crystal  space group  case  theory  remark  result
orthorhombic tantalum niobium nitride Ta3NbN4 (100) surface  Imm2  slab thickness = 4.4 Å  PET-MAD-S 1.6 (machine-learned potential)  -  surface energy 3.4 J m⁻²
Be2CdHgTe4  I-4  neutral Hg vacancy, 40-atom cell, from the pure elements  HSE06  doubtful: it includes the strain energy of another functional's geometry  E_form 2.5 eV
orthorhombic intermetallic MgPdGa (100) surface  Pnma  slab thickness = 11.6 Å  LDA  -  DOS within ~0.2 eV of EF 0.396 states/eV per atom
tetragonal hafnium tin germanide Hf4SnGe (101) surface  P4/mcc  slab thickness = 4.2 Å  r2SCAN  -  DOS within ~0.2 eV of EF 1.108 states/eV per atom
Ti8Ta  I4/mmm  -  r²SCAN+D3(BJ)  -  heat of formation 0.1 eV/atom
TaSe3  P21/m  Sr substituting for Ta (site 1 of 2), 1 in 12  PET-OMat-S (machine-learned potential)  doubtful: it includes the strain energy of another functional's geometry  ΔE_sub 0.5 eV
ScRhCu4  F-43m  neutral Rh-on-Cu antisite, 24-atom cell, from the pure elements  r2SCAN  -  E_form -0.2 eV
zinc blende BePo  F-43m  point defect Po_{i}^×, Po-rich environment, 32 atoms per supercell  PBEsol  doubtful  E_form 5.9 eV
barium zinc germanide Ba3Zn2Ge4  -  (110)-oriented film, film thickness ~8 Å, plane indexed on the ordered lattice, Cd replacing the outermost Zn atoms  r2SCAN  -  vacuum work function 2.8 eV
Ti3AlO  Cmcm  -  r2SCAN  -  heat of formation -1.4 eV/atom
rhombohedral Al5P3AsSb  R3m  point defect Te_{P} (site 2 of 3), on 1 of 12 sublattice sites  PBEsol  doubtful  total spin moment per cell 0.333 μ_B; largest atomic spin magnetic moment 0.009 μ_B
spinel Mg2VO4  -  point defect Ag_{V}, on 1 of 4 sublattice sites  PBEsol  -  ΔE_sub 5.8 eV